Calculated properties

DFT (PBE) gives α-zirconium a density of states within about 0.2 eV of the Fermi level of 1.028 states/eV per atom, a mean Fermi velocity of 3.255 10⁵ m/s, a Drude plasma energy (mean over directions) of 3.937 eV, a Drude plasma energy (in the basal plane) of 3.808 eV, a Drude plasma energy (along c) of 4.183 eV and a resistivity times mean free path, ρλ (mean over directions) of 13.84 10⁻¹⁶ Ω m².